First-principles data

Crystal, Space group, System, Theory, Remark, Result
uncovered W(100) substrate, -, "one impact of a neutral 8 eV He atom, incident along the normal, on a line that passes 1.45 Å from W at the top and 1.70 Å from W at the top, slab at 0 K, at the moment of the greatest force on the projectile", RPBE on r2SCAN geometries, "not checked against measurements; one trajectory, not a mean", P.E. w.r.t. the resting slab and a non-interacting projectile 6.70 eV
3C-SiC, #216, "F_i, charge state +1", PBEsol (partly with r2SCAN force constants) + T-matrix, "not checked against measurements; the defect's scattering is probably a little low; a weak resonance can come from the cell's size; from a small supercell, whose images affect the defect strongly; rough, as an atom is too loosely held to be harmonic", phonon frequency at the scattering resonance 2.8 THz
Si-Si bond oxidation in an aqueous medium with HO2⁻ as the oxidant (silicon represented by a SiH2F-SiH3 cluster), -, "reactants plus 3 explicit H2O, etchant conc. 1 M, multistep oxidative route", ωB97M-V/SMD//B3LYP-D4, "this method missed its lab check; no saddle was found, so a constrained structure stands in for it", electronic energy of the first saddle point (Si–O bond formation) measured from the separated reactants -30.5 kJ mol⁻¹
"surface reaction CH3NCH_ads → CH3NC_ads + H_ads on IrAl(110), Al/Ir termination", -, -, rev-vdW-DF2, this method missed its lab check, transition-state energy relative to the adsorbed reactant 1.11 eV
α-GeTe, R3m, Au on Ge's site, DFT-HSE06, this method missed its lab check, highest stable defect charge state 0.00 e; lower limit of the stable charge states -1 e
adsorbed C2H4 on Si-terminated NiSi2(111), -, -, rev-vdW-DF2, this method missed its lab check on binding energies, "adsorption Gibbs free energy ΔG_ads(T, p) at T = 200 °C and p = 10 Pa, harmonic approximation 0.12 eV; adsorption Gibbs free energy ΔG_ads(T, p) at T = 300 °C and p = 10 Pa, harmonic approximation 0.37 eV; adsorption Gibbs free energy ΔG_ads(T, p) at T = 400 °C and p = 10 Pa, harmonic approximation 0.62 eV"
bare (110) face of molybdenum, -, "reaction MoO2Br2 → MoOBr2* + O* at a full inhibitor layer of acetylacetone (enol) (bound by Hacac → C5H7O2* + ½ H2; 3.3 per nm²), cell footprint 1.54 nm², gas pressure set to 10 Pa", transition-state theory on rev-vdW-DF2//r2SCAN+rVV10, "not checked against measurements; from a constrained structure, not a true saddle; its electronic state is in doubt; the adsorbed precursor is ionized, so this holds only at about one per cell; the product can fall back, so it assumes a further step that takes 1 s; the top may be a constrained point on the way into the layer; with estimated vibrations", "lg(r_net / s⁻¹) per site, competing pathways excluded, T = 250 °C -5.9; lg(r_net / s⁻¹) per site, competing pathways excluded, T = 400 °C -7.8; lg(r_net / s⁻¹) per site, competing pathways excluded, T = 550 °C -9.0"
"1H-WSe2 monolayer, free-standing, with one top-side Se point vacancy and one Ru atom", -, -, HSE06+rVV10 on r2SCAN+rVV10 geometries, "not checked against measurements; from below, a trap on the path costs more to leave; assumes that the spin changes freely", "out-of-plane diffusion barrier across the sheet from the top side, from the landing site 4.10 eV; crossing barrier from the lower face to the upper face, with the landed adatom as initial state 1.27 eV"
H_i in a-In-Zn-O (In:Zn = 2:1), -, "charge state q = -1, hydroxyl with r(O–In) = 2.13, 2.22 Å and r(H···O) = 1.71 Å to the next O", DFT-r2SCAN, a learned potential made the glass; this method's wavenumbers just missed their lab check, harmonic O–H bond-stretching wavenumber 3183 cm⁻¹; O–H distance 0.991 Å; q_Bader(H) 0.61 e
bare (0001) face of ruthenium, -, "reaction Ru(tmm)(CO)3 → Ru(tmm)(CO)3* (between the inhibitors; Ru(tmm)(CO)3 = tricarbonyl(trimethylenemethane)ruthenium) at a full inhibitor layer of butylamine (bound by BuNH2 → C4H10N* + ½ H2; 2.5 per nm²), cell footprint 1.57 nm², gas pressure set to 10 Pa", transition-state theory on rev-vdW-DF2//r2SCAN+rVV10, "not checked against measurements; from a constrained structure, not a true saddle; the inhibitors move aside, over an unknown barrier; the top may be a constrained point on the way into the layer; with estimated vibrations", "log10 of the surface reaction rate constant relative to the adsorbed state, k in s⁻¹, T = 250 °C 2.0"
gas-phase reaction Ru(C2H5)Cp(CO)2 + cyclo[NHSiH2NHSiH2] → Ru(NHSiH2NHSiH2CH2CH3)Cp(CO)2, -, second reactant: a molecular model of a silazane ring of two Si; surface modeled: silicon nitride, ωB97X-D3(BJ), a structure keeps a stray imaginary mode, "ΔS‡(298 K, 1 bar) relative to separated reactants on the singlet surface -192.1 J/(mol K); change in zero-point energy on going from the free reactants to the singlet transition state 1.8 kJ mol⁻¹"
c-Si, -, "Mn_Si, atoms exchanged with reservoirs of the pure elements", rev-vdW-DF2 with HSE06 band edges, not checked against measurements, formation energy with the Fermi level at midgap 2.17 eV; favored charge state for the Fermi level at the gap center 0.00 e